Computed values

formula & space group & system & theory & remark & result & experiment \\
\hline
WMo2Si6 & C222 & +3% biaxial strain in the (010) plane & rSCAN & - & volume 14.0 Å³/atom & - \\
Ag$_2$Cu$_3$NiSn$_2$ & No. 38 & (001) plane strained biaxially by -2% & DFT-PBEsol & - & volume 14.9 Å³/atom & - \\
Ge$_2$PbC$_3$ & - & 2D form, under an in-plane biaxial strain of +2.4% & RPBE & doubtful & work function 4.05 eV & - \\
AlIn$_2$N$_3$ & No. 164 & - & MACE-MPA-0 (machine-learned potential) & - & volume 11.5 Å³/atom & - \\
ordered ZnS$_{0.625}$Se$_{0.375}$ & No. 156 & +2% [1$\bar{1}$00] uniaxial strain & DFT-r2SCAN & - & mean electron mass 0.17 m_e & - \\
Li$_3$Cr$_3$SiO$_8$ & No. 3 & - & PBE+U & - & net moment 0.20 μB/atom & - \\
iron platinum (FePt) & No. 221 & - & DFT-PBE & not the ground state & density 14.60 g/cm³; mean distance to the nearest neighbour 2.646 Å; lattice constant a 3.056 Å; mean distance from the Pt site to its 8 nearest neighbours 2.646 Å & FePt (P4/mmm): density = 15.5 g/cm³ (equiatomic permanent-magnet alloy) \\
ordered Ru$_2$Ge$_{0.5}$Si$_{0.5}$ & No. 187 & - & AM05 & - & net moment 0.20 μB/atom & - \\
Pb$_2$ZnF$_6$ & No. 139 & - & optB88-vdW & - & mean electron mass 0.92 m_e & - \\
HfNb$_3$Al$_2$C$_2$ & No. 156 & - & MACE-MPA-0 (machine-learned potential) & - & energy of formation -0.59 eV/atom & - \\
AlBN$_2$ & No. 156 & (0001) plane strained biaxially by -1.5% & GLLB-SC & doubtful & mean electron mass 1.07 m_e & - \\
YAl$_4$BN$_6$ & No. 156 & P = 3 GPa & DFT (LDA) & doubtful & hole mass (harmonic mean over directions) 1.030 m_e & - \\